Computed values

cassiterite (tin dioxide), Cr_Sn, 1-in-8 replacement
functional: r2SCANh
remark: doubtful
calculated maximum gap around the Fermi energy: 1.569 eV
experiment: SnO2 (P42/mnm): band gap 3.5 eV (n-type electrode)

SrAgAl6 in P4/mmm
functional: PET-OMAD-S (machine-learned potential)
heat of formation: -0.14 eV/atom

ScAgTe2 in R3m, Va_Sc[0], 28-atom simulation cell, with respect to the elemental phases
functional: DFT (PBEsol)
E_f: 4.34 eV

V2S3 in R-3c, (11-20) surface, 11.2 Å film
functional: r2SCAN meta-GGA
near-E_F spin polarization: 99.86 %
highest spin moment of any atom: 1.942 μ_B